DFT results

compound	space group	functional	largest eigenvalue of κ<sub>lat</sub> (r2SCAN, phonon BTE, T = 300 K) [W m⁻¹ K⁻¹]
Ag2GeO3	P212121	DFT (r2SCAN)	1.59